Computed values

crystal & space group & case & method & isotropic surface stress f (tensile positive) [N/m] \\
\hline
Ti2Te3 & P21/m & (100) surface, ending in Te over Ti & r2SCAN+rVV10 & 0.1 \\
V$_4$SiSb$_2$ & I4/mcm, tetragonal & (110) surface plane, top layer half a layer of Sb, then 2 V & r2SCAN meta-GGA & 1.7 \\
CuHfGe$_2$ & P4/nmm, tetragonal & (100) surface plane, top layer CuHfGe2, then CuHfGe2 & r2SCAN meta-GGA & 1.2 \\
SnZnZr$_6$ & Pm-3, cubic & (110) surface plane, top layer half a layer of ZnSn, then 2 Zr & r2SCAN meta-GGA & 1.7 \\
CuYP$_2$ & P4/nmm, tetragonal & (001) surface plane, top layer half a layer of P, then Y & r2SCAN meta-GGA & -0.1 \\
CaMnSb2 & P4/nmm & (001) surface, ending in half a plane of Sb over Ca & r2SCAN+rVV10 & 0.9 \\
La6Si7Br3 & Pmmn & (011) surface, ending in Br over Si & r2SCAN meta-GGA & 0.1 \\
RhCoCa$_3$O$_6$ & R-3c, rhombohedral & (11-20) surface plane, top layer 2 Ca, then 2 O & r2SCAN meta-GGA & 0.9 \\
Pd$_2$SrSb$_2$ & P4/nmm, tetragonal & (101) surface plane, top layer Sr, then PdSb & r2SCAN meta-GGA & 0.8 \\
FeMg$_2$Na$_2$H$_8$ & Pbam, orthorhombic & (010) surface plane, top layer H, then NaH & r2SCAN meta-GGA & 0.5 \\
RhMoNb$_2$ & P4/mmm, tetragonal & (100) surface plane, top layer half a layer of MoRh, then 2 Nb & r2SCAN meta-GGA & 2.9 \\
Ca$_8$SrSb$_6$ & R-3, rhombohedral & (10-10) surface plane, top layer Ca8SrSb6, then Ca8SrSb6 & r2SCAN+rVV10 & 0.8 \\
CaIrZn3 & P4/nmm & (100) surface, ending in half a plane of Zn over CaIrZn & r2SCAN meta-GGA & 1.3 \\
AlScCO & P6$_3$mc, hexagonal & (10-10) surface plane, top layer half a layer of Al$_2$O$_2$, then ScC & r2SCAN meta-GGA & 1.4 \\
GaY & Cmcm, orthorhombic & (010) surface plane, top layer Y, then Ga & r2SCAN meta-GGA & 1.0 \\
Zr$_2$Sr$_3$O$_7$ & I4/mmm, tetragonal & (001) surface plane, top layer O, then Sr & r2SCAN meta-GGA & 0.8 \\